[r2SCAN meta-GGA] Ba2PtAu [Amm2] (remark: without LO-TO splitting): top optical phonon = 106 cm⁻¹